Calculated properties

individual Fe adatom at the Au(111) B-step with triangular microfacets; transition-state theory on r²SCAN+rVV10 (remark: this method missed its lab check on barriers; only a scale, as the barrier is under 3 kT); hop frequency per pathway on the terrace at 25 °C 3.3e+11 s⁻¹; hop frequency per pathway on the terrace at 100 °C 5e+11 s⁻¹; hop frequency per pathway on the terrace at 250 °C 8.2e+11 s⁻¹; hop frequency per pathway on the terrace at 400 °C 1.1e+12 s⁻¹
a single Cu adatom at a B step (with a triangular microfacet) of Zr(0001); transition-state theory on RPBE with PBEsol's prefactor (remark: the same calculation in r2SCAN+rVV10 missed its lab check on barriers; the program warned about an electronic state; the slab's magnetism may be an artefact; only a scale, as the barrier is under 3 kT); hop frequency per pathway on the terrace at 25 °C 2e+11 s⁻¹; hop frequency per pathway on the terrace at 100 °C 3e+11 s⁻¹; hop frequency per pathway on the terrace at 250 °C 5.1e+11 s⁻¹; hop frequency per pathway on the terrace at 400 °C 6.7e+11 s⁻¹
single Rh adatom at an A-type step on Rh(111) with 50% Sn in the edge row, at every other site; transition-state theory on RPBE with PBEsol's prefactor (remark: the same calculation in r2SCAN+rVV10 missed its lab check on barriers; the added element's arrangement is assumed; the prefactor is assumed, and may be tenfold off); hop frequency per pathway on the terrace at 25 °C 3.5e+10 s⁻¹; hop frequency per pathway on the terrace at 100 °C 9.1e+10 s⁻¹
a single W adatom at a B step (with a triangular microfacet) of Cu(111); transition-state theory on PBEsol with r²SCAN+rVV10's prefactor (remark: the same calculation in r2SCAN+rVV10 missed its lab check on barriers; the adatom is metastable, as it's lower once it enters or rearranges the surface; functionals disagree on its spin; only a scale, as the barrier is under 3 kT); hop frequency per pathway on the terrace at 25 °C 1e+11 s⁻¹; hop frequency per pathway on the terrace at 100 °C 1.6e+11 s⁻¹; hop frequency per pathway on the terrace at 250 °C 2.7e+11 s⁻¹; hop frequency per pathway on the terrace at 400 °C 3.6e+11 s⁻¹
a single Fe adatom at an A step (with a square microfacet) of Ag(111); transition-state theory on r²SCAN+rVV10 (remark: this method missed its lab check on barriers; only a scale, as the barrier is under 3 kT); hop frequency per pathway on the terrace at 100 °C 1.4e+11 s⁻¹; hop frequency per pathway on the terrace at 250 °C 3e+11 s⁻¹; hop frequency per pathway on the terrace at 400 °C 4.6e+11 s⁻¹
a single Pt adatom at a B step (with a triangular microfacet) of Pd(111); transition-state theory on r²SCAN+rVV10 with PBEsol's prefactor (remark: this method missed its lab check on barriers; the adatom is metastable, as it's lower once it enters or rearranges the surface; the slab's magnetism may be an artefact); hop frequency per pathway on the terrace at 25 °C 2.3e+09 s⁻¹; hop frequency per pathway on the terrace at 100 °C 8.6e+09 s⁻¹; hop frequency per pathway on the terrace at 250 °C 3.9e+10 s⁻¹
a single Al adatom at a B step (with a triangular microfacet) of Hf(0001); transition-state theory on PBEsol (remark: the same calculation in r2SCAN+rVV10 missed its lab check on barriers); hop frequency per pathway on the terrace at 25 °C 1.1e+08 s⁻¹; hop frequency per pathway on the terrace at 100 °C 9.4e+08 s⁻¹; hop frequency per pathway on the terrace at 250 °C 1.1e+10 s⁻¹; hop frequency per pathway on the terrace at 400 °C 4.4e+10 s⁻¹
single Bi atom adsorbed at an A-type, square-microfaceted step of Zn(0001); transition-state theory on RPBE with r²SCAN+rVV10's prefactor (remark: the same calculation in r2SCAN+rVV10 missed its lab check on barriers; only a scale, as the barrier is under 3 kT); hop frequency per pathway on the terrace at 100 °C 8.8e+10 s⁻¹; hop frequency per pathway on the terrace at 250 °C 1.9e+11 s⁻¹; hop frequency per pathway on the terrace at 400 °C 3e+11 s⁻¹